CsF₃Na₂ [Immm] by SevenNet-l3i5 (machine-learned potential) => formation energy -2.7 eV/atom
FeSi [Pm-3m], Os substituting for Fe, 12.5% Os by r2SCAN meta-GGA => DOS within ~0.4 eV of EF 0.334 states/eV per atom
Ge₂Ni₂Pd [P1], Au replacing Pd (12-fold site), sublattice concentration 1/6 by HSE06 hybrid DFT => DOS within ~0.4 eV of EF 0.284 states/eV per atom
GaHf₆P₂ [P-62m], (10-10) surface plane, film thickness 18.5 Å by HISS => calculated band-gap energy 0.0 eV
Ag₃Al₂F₁₀Tl [Pmm2] by vdW-DF3-opt1 => formation energy -2.3 eV/atom
PtSe₄Ti [C2/m] by HSE06+D3 => calculated band-gap energy 0.8 eV
CoHfIn₅ [P4/mmm], Cd replacing In (12-fold site), sublattice concentration 1/20 by DFT (PBEsol) => substitutional energy -0.2 eV
FrGaS2 [C2/c], (001) surface, 10.9 Å film by TASK => ionization potential 5.4 eV
ordered In₀.₅Ga₀.₅As [Cmmm] by HSE06 hybrid DFT => formation energy -0.3 eV/atom
CrRaS₂ [P4/nmm], (0 0 1) surface plane, film thickness 9.1 Å by HSE06 hybrid DFT => largest local magnetic moment (spin contribution) 3.490 μB
AuIr₂Si₂ [I4/mmm] by DFT (PBEsol) => DOS within ~0.2 eV of EF 0.189 states/eV per atom, Voigt–Reuss–Hill shear modulus 74.46 GPa, E_VRH 199.6 GPa, elastic tensor component C11 256.4 GPa, elastic tensor component C12 175.6 GPa, elastic tensor component C13 163.7 GPa
V2Ru3 [I4/mmm], Ti substituting for V, 1 in 10 by r2SCAN meta-GGA => substitutional energy -0.8 eV
Ga₃RhY₂ [P6₃/mmc], (10-10) surface plane, film thickness 14.2 Å by DFT (PBEsol) => DOS within ~0.2 eV of EF 0.498 states/eV per atom
NaO [Cmce], (1 1 0) surface plane, film thickness 4.3 Å by PBEsol+D3 (remark: doubtful: it includes the strain energy of another functional's geometry) => surface energy γ 0.8 J/m^2
CrHfS₂Te₂ [P2/m], nanosheet, 1 layer thick by rev-vdW-DF2 => formation energy -0.7 eV/atom
SScSe [P-1], (0 1 0) surface plane, film thickness 9.6 Å by HSE06 hybrid DFT => calculated smallest direct gap 2.577 eV
In3GaAl4P8 [Pm], neutral P vacancy (site 3 of 8), 32-atom cell, from the pure elements by HSE06 hybrid DFT (remark: doubtful: it includes the strain energy of another functional's geometry) => defect formation energy 3.4 eV
MoSe₄Te₄W₃ [P-6m2], Ta replacing Mo, sublattice concentration 1/4 by r²SCAN+rVV10 => substitutional energy -0.8 eV
Ba₂Cl₂PTl [P-6m2], (11-20) surface plane, film thickness 8.9 Å by DFT-LDA => electron affinity (EA) 2.7 eV
Co2NiCu3 [P3m1], (11-20) surface, 7.4 Å film by DFT (PBEsol) => DOS within ~0.2 eV of EF 1.000 states/eV per atom, spin polarization near EF -65.08 %, largest local magnetic moment (spin contribution) 1.899 μB
MoSSeTe₂W [Pm] by rev-vdW-DF2 => alloy formation enthalpy from the Pm parent compounds WMoSSe₃ and WMoSTe₃ 1.889 meV per atom
β-RbCrCl3 [C2/m], (100) surface, 18.0 Å film by SOGGA (remark: not the ground state) => calculated band-gap energy 0.2 eV
PdPt₂ [I4/mmm] by optB88-vdW => DOS within ~0.4 eV of EF 1.581 states/eV per atom
PtS₆TaTi [P1] by BEEF-vdW (remark: doubtful: the cells may differ in a second way, such as a distortion that only some of them made, so their differences needn't come from the stated change) => DOS within ~0.4 eV of EF 0.442 states/eV per atom